DFT results

According to r2SCAN with a full core hole, a random O atom in amorphous oxide of Ga and Zn in the atomic ratio 2:1 (defect-free) (remark: such values missed their lab check; a learned potential made the glass) has a mean O K-edge NEXAFS onset of the 18 sites having 3 Ga as bonded neighbours (threshold of 0.25 Mb, spectra broadened by 1 eV and calibrated to the experimental peak of ZnO) of 533.03 eV, a mean E_onset at the O K edge (7 sites bonded to 1 Ga + 2 Zn, threshold 0.25 Mb, broadening 1 eV, calibrated to expt. ZnO peak) of 532.05 eV, a mean E_onset at the O K edge (4 sites bonded to 1 Ga + 3 Zn, threshold 0.25 Mb, broadening 1 eV, calibrated to expt. ZnO peak) of 532.65 eV, an E_centroid (O K-edge XAS, 528–548 eV, 1 eV broadening, calibrated to expt. ZnO peak, avg. of 64 sites) of 538.77 eV, a center of gravity of the O K-edge absorption spectrum between 528 and 548 eV (broadened by 1 eV, calibrated against the measured peak of ZnO, lowest of 64 sites) of 538.37 eV and a centre of gravity of the oxygen K-edge X-ray absorption from 528 to 548 eV, with 1 eV broadening and the energy scale set by the measured ZnO peak, largest of 64 site values of 539.25 eV.
According to LAK with a full core hole on r2SCAN geometries, an O atom (of a hydroxyl; neighbours In at 2.20 Å (which has 5 O), Zn at 2.26 Å (5 O), In at 2.40 Å (6 O); H at 1.005 Å; 1.0 Å from the defect) at interstitial H (charge +1; as a hydroxyl; nearest metals In at 2.5 Å, In at 2.6 Å, Ga at 2.6 Å, Zn at 2.7 Å and In at 2.7 Å) in a-In–Ga–Zn–O with cation ratio In:Ga:Zn = 2:1:3 (1 eV broadening, energy scale calibrated to ZnO's measured peak) (remark: such values missed their lab check; a learned potential made the glass) has an E_onset (O K-edge, σ = 0.25 Mb) of 533.01 eV, an O K-edge XAS centroid (528–548 eV) of 539.09 eV, an energy position of peak 1 of 2 in the O K-edge X-ray absorption near-edge structure of 534.4 eV and an O K-edge NEXAFS peak energy (2nd peak out of 2) of 538.8 eV.
According to LAK with a full core hole on r2SCAN geometries, an O atom (neighbours Zn at 1.92 Å (which has 3 O), Zn at 1.98 Å (4 O), Zn at 1.99 Å (4 O), Zn at 2.04 Å (4 O)) in amorphous oxide of Ga and Zn in the atomic ratio 1:2 (defect-free, quenched sample 7, 1 eV broadening, energy scale calibrated to ZnO's measured peak) (remark: such values missed their lab check; a learned potential made the glass) has an E_onset (O K-edge, σ = 0.25 Mb) of 532.19 eV, an O K-edge XAS centroid (528–548 eV) of 538.81 eV, an energy position of peak 1 of 3 in the O K-edge X-ray absorption near-edge structure of 534.2 eV, an O K-edge NEXAFS peak energy (2nd peak out of 3) of 538.4 eV and a photon energy at the 3rd of 3 O K-edge absorption maxima of 542.2 eV.
At the r2SCAN with half a core hole level, an O atom (neighbours Ga at 1.88 Å (which has 4 O), Ga at 1.90 Å (5 O), Ga at 1.91 Å (5 O)) in amorphous oxide of In and Ga in the atomic ratio 1:5 (defect-free, quenched sample 8, 1 eV broadening, energy scale calibrated to ZnO's measured peak) (remark: such values missed their lab check; a learned potential made the glass) shows an E_onset (O K-edge, σ = 0.25 Mb) of 533.17 eV, an O K-edge XAS centroid (528–548 eV) of 538.88 eV, an energy position of peak 1 of 3 in the O K-edge X-ray absorption near-edge structure of 536.0 eV, an O K-edge NEXAFS peak energy (2nd peak out of 3) of 539.1 eV and a photon energy at the 3rd of 3 O K-edge absorption maxima of 541.0 eV.